First-principles data

| compound | system | method | lowest stable charge [e] |
|---|---|---|---|
| zincblende zinc sulfide | Rh_Zn defect | r2SCAN with HSE06 band edges | -1 |